Calculations on a (111)-oriented α-tin surface (H-capped slab of thickness 15.1 Å) with DFT (PBEsol) yield a surface energy γ relative to the bulk crystal and gas-phase H2 of 0.389 J m⁻².
Calculations on the (10-10) surface of hexagonal-diamond Ge [P63/mmc] (10.4 Å film, hydrogen-capped) with DFT (PBE) (remark: doubtful: it includes the strain energy of another functional's geometry) yield a surface energy γ relative to the bulk crystal and gas-phase H2 of 0.328 J m⁻².
Calculations on the (10-10) surface of 4H-SiC [P63mc] (5.3 Å film, hydrogen-capped) with PBE+D3 (remark: doubtful: it includes the strain energy of another functional's geometry) yield a surface energy γ relative to the bulk crystal and gas-phase H2 of 0.040 J m⁻².
With PET-OMat-S (machine-learned potential), we obtain for a (10-10)-oriented R8 silicon surface (H-capped slab of thickness 8.9 Å) a surface energy γ relative to the bulk crystal and gas-phase H2 of 0.013 J m⁻².
Calculations on a (110)-oriented zinc-blende SiGe surface [F-43m] (H-capped slab of thickness 11.9 Å) with PET-OMat-S (machine-learned potential) yield a surface energy γ relative to the bulk crystal and gas-phase H2 of 0.157 J m⁻².
Calculations on the (10-11) surface of lonsdaleite (C) [P63/mmc] (4.8 Å film, hydrogen-capped) with PET-OMAD-S (machine-learned potential) yield a surface energy γ relative to the bulk crystal and gas-phase H2 of -0.985 J m⁻².
Calculations on a (11-20)-oriented SnSiGe2 surface [R3m] (H-capped slab of thickness 4.1 Å) with DFT-LDA (remark: doubtful: it includes the strain energy of another functional's geometry) yield a surface energy γ relative to the bulk crystal and gas-phase H2 of 0.223 J m⁻².
Calculations on a (100) slab of tin germanide SnGe [Pmma] (H-capped slab of thickness 10.8 Å) with DFT-LDA (remark: doubtful: it includes the strain energy of another functional's geometry) yield a surface energy γ relative to the bulk crystal and gas-phase H2 of 0.303 J m⁻².
Calculations on a (010) slab of tin germanide SnGe5 [Imm2] (H-capped slab of thickness 6.2 Å) with PET-OMAD-S (machine-learned potential) yield a surface energy γ relative to the bulk crystal and gas-phase H2 of 0.321 J m⁻².